We ran scalar-relativistic Hartree-Fock on the I + Tl system (two neutral atoms in free space) (lowest electronic state found, relative to the separate atoms) (remark: not checked against measurements; lacks spin-orbit coupling, which matters here) and found that its interaction energy (1.2 Å apart) is 158.8 eV, its interaction energy (1.3 Å apart) is 104.7 eV, its interaction energy (1.4 Å apart) is 69.92 eV, its interaction energy (1.5 Å apart) is 47.05 eV, its interaction energy (1.6 Å apart) is 31.69 eV and its interaction energy (1.8 Å apart) is 13.89 eV.

When the Na + Xe system (two neutral atoms in free space) (lowest electronic state found, relative to the separate atoms) is calculated with scalar-relativistic LDA (remark: not checked against measurements), the interaction energy (3.25 Å apart) is 0.005 eV, the interaction energy (3.5 Å apart) is -0.028 eV and the interaction energy (3.75 Å apart) is -0.042 eV.

When the Nb + Pt system (two neutral atoms in free space) (lowest electronic state found, relative to the separate atoms) is calculated with scalar-relativistic ωB97M-V (remark: not checked against measurements), the interaction energy (0.8 Å apart) is 671.1 eV, the interaction energy (0.9 Å apart) is 399.4 eV and the interaction energy (1 Å apart) is 240.9 eV.

When an isolated pair of neutral B and Zn atoms (lowest electronic state found, relative to the separate atoms) is calculated with scalar-relativistic Hartree-Fock (remark: not checked against measurements), the interaction energy (0.35 Å apart) is 851.6 eV, the interaction energy (0.4 Å apart) is 616.7 eV, the interaction energy (0.45 Å apart) is 453.8 eV, the interaction energy (0.5 Å apart) is 334.2 eV, the interaction energy (0.6 Å apart) is 180.7 eV and the interaction energy (0.7 Å apart) is 102.8 eV.

We ran scalar-relativistic LDA on the Ni + Xe system (two neutral atoms in free space) (lowest electronic state found, relative to the separate atoms) (remark: not checked against measurements) and found that its interaction energy (2.2 Å apart) is -0.788 eV, its interaction energy (2.4 Å apart) is -0.660 eV, its interaction energy (2.6 Å apart) is -0.415 eV and its interaction energy (2.8 Å apart) is -0.374 eV.

We ran scalar-relativistic MP2 on the Cu + Os system (two neutral atoms in free space) (lowest electronic state found, relative to the separate atoms) (remark: not checked against measurements) and found that its interaction energy (0.35 Å apart) is 7749.3 eV and its interaction energy (0.9 Å apart) is 253.3 eV.

When the Ne + Lu system (two neutral atoms in free space) (lowest electronic state found, relative to the separate atoms) is calculated with scalar-relativistic PBE0 (remark: not checked against measurements), the interaction energy (0.25 Å apart) is 6804.6 eV, the interaction energy (0.3 Å apart) is 4393.8 eV, the interaction energy (0.35 Å apart) is 2912.5 eV, the interaction energy (0.4 Å apart) is 1999.4 eV, the interaction energy (0.45 Å apart) is 1419.3 eV and the interaction energy (0.5 Å apart) is 1031.7 eV.

We ran scalar-relativistic r²SCAN on an isolated pair of neutral B and W atoms (lowest electronic state found, relative to the separate atoms) (remark: not checked against measurements) and found that its interaction energy (0.15 Å apart) is 10803.9 eV, its interaction energy (0.2 Å apart) is 5945.6 eV, its interaction energy (0.25 Å apart) is 3613.6 eV, its interaction energy (0.3 Å apart) is 2356.6 eV, its interaction energy (0.35 Å apart) is 1598.9 eV and its interaction energy (0.4 Å apart) is 1111.6 eV.

We ran scalar-relativistic LDA on the In + Xe system (two neutral atoms in free space) (lowest electronic state found, relative to the separate atoms) (remark: not checked against measurements) and found that its interaction energy (2.4 Å apart) is 1.652 eV, its interaction energy (2.6 Å apart) is 0.667 eV, its interaction energy (2.8 Å apart) is 0.177 eV, its interaction energy (3 Å apart) is -0.050 eV, its interaction energy (3.25 Å apart) is -0.149 eV and its interaction energy (3.5 Å apart) is -0.158 eV.

We ran scalar-relativistic MP2 on the Ne + Pt system (two neutral atoms in free space) (lowest electronic state found, relative to the separate atoms) (remark: not checked against measurements) and found that its interaction energy (0.3 Å apart) is 4774.9 eV, its interaction energy (0.35 Å apart) is 3194.2 eV, its interaction energy (0.4 Å apart) is 2225.6 eV, its interaction energy (0.45 Å apart) is 1594.5 eV, its interaction energy (0.5 Å apart) is 1159.5 eV and its interaction energy (0.6 Å apart) is 634.1 eV.

We ran scalar-relativistic PBE0 on an isolated pair of neutral Mo and Pt atoms (lowest electronic state found, relative to the separate atoms) (remark: not checked against measurements) and found that its interaction energy (0.35 Å apart) is 10916.0 eV, its interaction energy (0.4 Å apart) is 7495.3 eV, its interaction energy (0.45 Å apart) is 5220.5 eV, its interaction energy (0.5 Å apart) is 3700.0 eV, its interaction energy (0.6 Å apart) is 2003.8 eV and its interaction energy (0.7 Å apart) is 1158.2 eV.

We ran scalar-relativistic LDA on the He + Hg system (two neutral atoms in free space) (lowest electronic state found, relative to the separate atoms) (remark: not checked against measurements) and found that its interaction energy (0.35 Å apart) is 735.0 eV, its interaction energy (0.4 Å apart) is 519.8 eV, its interaction energy (0.45 Å apart) is 375.0 eV, its interaction energy (0.5 Å apart) is 275.5 eV, its interaction energy (0.6 Å apart) is 156.5 eV and its interaction energy (0.7 Å apart) is 94.00 eV.

We ran scalar-relativistic MP2 on the Cd + Bi system (two neutral atoms in free space) (lowest electronic state found, relative to the separate atoms) (remark: not checked against measurements; lacks spin-orbit coupling, which matters here) and found that its interaction energy (1.2 Å apart) is 146.2 eV, its interaction energy (1.3 Å apart) is 94.99 eV, its interaction energy (1.4 Å apart) is 61.72 eV, its interaction energy (1.5 Å apart) is 40.30 eV, its interaction energy (1.6 Å apart) is 26.40 eV and its interaction energy (1.8 Å apart) is 11.36 eV.

When the Zn + W system (two neutral atoms in free space) (lowest electronic state found, relative to the separate atoms) is calculated with scalar-relativistic MP2 (remark: not checked against measurements; lacks spin-orbit coupling, which matters here), the interaction energy (1.8 Å apart) is 4.951 eV, the interaction energy (2 Å apart) is 1.563 eV, the interaction energy (2.2 Å apart) is 0.068 eV and the interaction energy (2.4 Å apart) is -0.482 eV.

We ran scalar-relativistic MP2 on an isolated pair of neutral Rb and Ru atoms (lowest electronic state found, relative to the separate atoms) (remark: not checked against measurements) and found that its interaction energy (0.45 Å apart) is 3367.7 eV, its interaction energy (0.5 Å apart) is 2403.0 eV, its interaction energy (0.6 Å apart) is 1327.3 eV, its interaction energy (0.7 Å apart) is 795.5 eV, its interaction energy (0.8 Å apart) is 493.3 eV and its interaction energy (0.9 Å apart) is 305.9 eV.

When the Ga + Os system (two neutral atoms in free space) (lowest electronic state found, relative to the separate atoms) is calculated with scalar-relativistic CCSD(T) (remark: not checked against measurements; lacks spin-orbit coupling, which matters here; less sure, as one determinant describes the pair poorly), the interaction energy (1.3 Å apart) is 44.43 eV, the interaction energy (1.4 Å apart) is 28.29 eV and the interaction energy (2 Å apart) is -0.751 eV.

We ran scalar-relativistic PBE0 on the Ru + W system (two neutral atoms in free space) (lowest electronic state found, relative to the separate atoms) (remark: not checked against measurements; lacks spin-orbit coupling, which matters here) and found that its interaction energy (1.1 Å apart) is 130.5 eV, its interaction energy (1.2 Å apart) is 76.87 eV, its interaction energy (1.3 Å apart) is 43.86 eV, its interaction energy (1.4 Å apart) is 23.71 eV, its interaction energy (1.5 Å apart) is 11.58 eV and its interaction energy (1.6 Å apart) is 4.445 eV.

We ran scalar-relativistic PBE0 on the He + Ir system (two neutral atoms in free space) (lowest electronic state found, relative to the separate atoms) (remark: not checked against measurements; lacks spin-orbit coupling, which matters here) and found that its interaction energy (1.2 Å apart) is 5.363 eV, its interaction energy (1.3 Å apart) is 3.088 eV, its interaction energy (1.4 Å apart) is 1.872 eV, its interaction energy (1.5 Å apart) is 1.276 eV, its interaction energy (1.6 Å apart) is 1.023 eV and its interaction energy (1.8 Å apart) is 0.590 eV.

We ran scalar-relativistic CCSD(T) on the H + Ba system (two neutral atoms in free space) (lowest electronic state found, relative to the separate atoms) (remark: not checked against measurements) and found that its interaction energy (0.4 Å apart) is 257.8 eV, its interaction energy (0.45 Å apart) is 194.5 eV, its interaction energy (0.5 Å apart) is 150.5 eV, its interaction energy (0.6 Å apart) is 93.53 eV, its interaction energy (0.7 Å apart) is 59.00 eV and its interaction energy (0.8 Å apart) is 37.70 eV.

When an isolated pair of neutral S and Ru atoms (lowest electronic state found, relative to the separate atoms) is calculated with scalar-relativistic PBE0 (remark: not checked against measurements), the interaction energy (1.2 Å apart) is 36.73 eV, the interaction energy (1.3 Å apart) is 21.28 eV, the interaction energy (1.4 Å apart) is 11.49 eV, the interaction energy (1.5 Å apart) is 5.378 eV, the interaction energy (1.6 Å apart) is 1.617 eV and the interaction energy (1.8 Å apart) is -2.670 eV.

We ran scalar-relativistic r²SCAN on an isolated pair of neutral Li and Ne atoms (lowest electronic state found, relative to the separate atoms) (remark: not checked against measurements) and found that its interaction energy (0.6 Å apart) is 71.49 eV, its interaction energy (0.7 Å apart) is 44.00 eV, its interaction energy (0.8 Å apart) is 26.52 eV, its interaction energy (0.9 Å apart) is 15.89 eV, its interaction energy (1 Å apart) is 9.519 eV and its interaction energy (1.1 Å apart) is 5.714 eV.

When the I + Bi system (two neutral atoms in free space) (lowest electronic state found, relative to the separate atoms) is calculated with scalar-relativistic PBE0 (remark: not checked against measurements; lacks spin-orbit coupling, which matters here), the interaction energy (1.2 Å apart) is 168.1 eV, the interaction energy (1.3 Å apart) is 113.0 eV, the interaction energy (1.4 Å apart) is 76.93 eV, the interaction energy (1.5 Å apart) is 52.62 eV, the interaction energy (1.6 Å apart) is 35.87 eV and the interaction energy (1.8 Å apart) is 15.84 eV.

When an isolated pair of neutral S and Pt atoms (lowest electronic state found, relative to the separate atoms) is calculated with scalar-relativistic CCSD(T) (remark: not checked against measurements; lacks spin-orbit coupling, which matters here), the interaction energy (1 Å apart) is 128.1 eV, the interaction energy (1.1 Å apart) is 77.35 eV, the interaction energy (1.2 Å apart) is 46.32 eV, the interaction energy (1.3 Å apart) is 26.92 eV, the interaction energy (1.4 Å apart) is 14.58 eV and the interaction energy (1.5 Å apart) is 6.725 eV.

We ran scalar-relativistic LDA on a free pair of neutral helium atoms (lowest electronic state found, relative to the separate atoms) (remark: the same calculation in r2SCAN missed its lab check on noble gases' repulsion below 80 eV) and found that its interaction energy (0.05 Å apart) is 925.2 eV, its interaction energy (0.07 Å apart) is 604.6 eV, its interaction energy (0.1 Å apart) is 371.6 eV, its interaction energy (0.125 Å apart) is 268.1 eV, its interaction energy (0.15 Å apart) is 202.7 eV and its interaction energy (0.2 Å apart) is 127.8 eV.

When the In + Tl system (two neutral atoms in free space) (lowest electronic state found, relative to the separate atoms) is calculated with scalar-relativistic LDA (remark: not checked against measurements), the interaction energy (0.9 Å apart) is 521.7 eV, the interaction energy (1 Å apart) is 332.3 eV and the interaction energy (1.1 Å apart) is 216.2 eV.

When the F + Hg system (two neutral atoms in free space) (lowest electronic state found, relative to the separate atoms) is calculated with scalar-relativistic PBE0 (remark: not checked against measurements), the interaction energy (0.6 Å apart) is 609.8 eV, the interaction energy (0.7 Å apart) is 353.4 eV, the interaction energy (0.8 Å apart) is 212.8 eV, the interaction energy (0.9 Å apart) is 130.9 eV, the interaction energy (1 Å apart) is 81.23 eV and the interaction energy (1.1 Å apart) is 50.17 eV.

We ran scalar-relativistic Hartree-Fock on the Na + Ta system (two neutral atoms in free space) (lowest electronic state found, relative to the separate atoms) (remark: not checked against measurements; lacks spin-orbit coupling, which matters here) and found that its interaction energy (0.9 Å apart) is 143.9 eV, its interaction energy (1 Å apart) is 96.57 eV, its interaction energy (1.1 Å apart) is 65.49 eV, its interaction energy (1.2 Å apart) is 43.69 eV, its interaction energy (1.3 Å apart) is 29.23 eV and its interaction energy (1.4 Å apart) is 19.81 eV.

We ran scalar-relativistic Hartree-Fock on the Br + Tc system (two neutral atoms in free space) (lowest electronic state found, relative to the separate atoms) (remark: not checked against measurements) and found that its interaction energy (1.3 Å apart) is 52.17 eV, its interaction energy (1.4 Å apart) is 34.50 eV, its interaction energy (1.5 Å apart) is 22.31 eV, its interaction energy (1.6 Å apart) is 14.15 eV, its interaction energy (1.8 Å apart) is 4.952 eV and its interaction energy (2 Å apart) is 0.358 eV.

We ran scalar-relativistic ωB97M-V on an isolated pair of neutral Ni and Pd atoms (lowest electronic state found, relative to the separate atoms) (remark: not checked against measurements) and found that its interaction energy (0.3 Å apart) is 8175.0 eV, its interaction energy (0.35 Å apart) is 5491.5 eV, its interaction energy (0.4 Å apart) is 3807.5 eV, its interaction energy (0.45 Å apart) is 2730.8 eV, its interaction energy (0.5 Å apart) is 2002.4 eV and its interaction energy (0.6 Å apart) is 1046.0 eV.

When the S + Sr system (two neutral atoms in free space) (lowest electronic state found, relative to the separate atoms) is calculated with scalar-relativistic LDA (remark: not checked against measurements), the interaction energy (1.1 Å apart) is 78.60 eV, the interaction energy (1.2 Å apart) is 51.01 eV, the interaction energy (1.3 Å apart) is 33.23 eV, the interaction energy (1.4 Å apart) is 21.98 eV, the interaction energy (1.5 Å apart) is 14.21 eV and the interaction energy (1.6 Å apart) is 8.676 eV.

We ran scalar-relativistic r²SCAN on the V + Sb system (two neutral atoms in free space) (lowest electronic state found, relative to the separate atoms) (remark: not checked against measurements; r2SCAN's free V atom has a configuration that isn't the lowest in CCSD(T)) and found that its interaction energy (1.6 Å apart) is 12.62 eV, its interaction energy (1.8 Å apart) is 4.354 eV, its interaction energy (2 Å apart) is 0.217 eV, its interaction energy (2.2 Å apart) is -1.484 eV and its interaction energy (2.4 Å apart) is -2.050 eV.

When an isolated pair of neutral Sc and Cs atoms (lowest electronic state found, relative to the separate atoms) is calculated with scalar-relativistic Hartree-Fock (remark: not checked against measurements), the interaction energy (0.6 Å apart) is 1086.4 eV, the interaction energy (0.7 Å apart) is 654.1 eV, the interaction energy (0.8 Å apart) is 424.5 eV, the interaction energy (0.9 Å apart) is 289.2 eV, the interaction energy (1 Å apart) is 199.7 eV and the interaction energy (1.1 Å apart) is 137.3 eV.